Computed values

Compound	Space group	Case	Functional	Remark	Result
gas-phase reaction GeMe3(NMe2) → GeMe2(NMe2) + Me	-	-	CCSD(T)//PBE0-D3(BJ)	-	bond-breaking enthalpy at 298 K 325.8 kJ mol⁻¹
an extra Zn atom in organosilicate glass (SiCOH) with CH2 as a quarter of its bridges	-	charge +2, Fermi level at mid-gap, mean over cells' lowest sites	r2SCAN	not checked against measurements; the glass is a bond-switching model	heat of solution relative to bulk Zn 4.13 eV; solution energy with a gas-phase Zn atom as reference 2.65 eV
SO2 on an initially clean (111) surface of CoSi2, topmost layers Si-Co-Si	-	coverage 0.91 per nm², intact	vdW-DF2	-	shortest adsorbate–surface S–Co distance 2.29 angstrom
gaseous SbHBr2	-	name: dibromohydridoantimony	ωB97M-V without VV10//ωB97X-D3(BJ)	-	μ 2.35 D
wurtzite AlN	P63mc	Y on Al's site next to a vacancy of Al, net spin 2 μB at charge +1 and 3 μB at charge 0, in a metastable form at charge 0	DD-r²SCAN	the same atoms are lower as another defect; a lower electronic state was found; such barriers missed their lab check, and real ones can be far lower	Marcus electron-capture barrier, q = +1 0.50 eV; Marcus-theory energy barrier to hole capture, initial charge 0 1.25 eV
gas-phase reaction IrCl(PF3)2 → IrCl(PF3) + PF3	-	-	ωB97M-V//PBE0-D3(BJ) in PySCF	not checked against measurements; unsure, as CCSD(T) disagrees; spin-orbit coupling is treated only roughly	bond-breaking enthalpy at 298 K 228.0 kJ mol⁻¹
amorphous In-Ga-Zn-O (In:Ga:Zn = 2:1:1)	-	hydroxyl's O at interstitial H (charge -1; with two electrons trapped on metals)	LAK ΔSCF on r²SCAN geometries	a learned potential made the glass; most sites may ionize in a larger cell; some sites aren't minima in HSE06; most sites include a lasting rearrangement of the glass; most sites are probably less stable than at charge +1	intersite spread in the chemical shift of the O 1s photoelectron binding energy (1σ, 27 sites) 0.59 eV
HCl-mediated Zr–O bond scission in the ZrO2 model cluster Zr(OH)2F-OZr(OH)3 in water	-	3 further explicit waters, etchant at 1 mol/L, its parts already together, a path on which the metal first binds the new group	LC-ωPBE-D3(BJ)/SMD//B3LYP-D4	this method missed its lab check; the change with temperature is unreliable; the metal has fewer neighbors than in many solids, so may react far more easily than its film; the metal may hold too few waters; ωB97M-V's barriers on metals are below measured ones; forms with a further bridge, which can be much lower, were left out	log10 of the reaction rate per bond in 1/s from the Eyring equation at 80 °C with the preassociated etchant complex at 1 M 5.0
gaseous ScCl3(C2H4)	-	name: trichloro(ethylene)scandium	ωB97M-V without VV10//ωB97X-D3(BJ)	-	μ 4.16 D
hexagonal zirconium boride	P6/mmm, no. 191	Cu dopant on a Zr site	r2SCAN	-	Cu Bader charge 0.43 e; local magnetic moment on Cu 0.0 Bohr magnetons; relaxation volume -2.3 Å^3; shortest copper-boron distance 2.23 angstrom
gas-phase dissociative ionization e⁻ + Ru(CO)3(thf) → Ru(CO)2(thf) + CO⁺ + 2 e⁻	-	thf: tetrahydrofuran	PBE0-D3(BJ)//ωB97X-D3(BJ)	not checked against measurements	0 K thermochemical threshold energy 15.70 eV
gaseous ICN⁺	-	doublet, cation of: cyanogen iodide	ωB97X-D3(BJ)	-	R_C–I 1.936 angstrom; R_C–N 1.166 angstrom; I–C–N angle 180 deg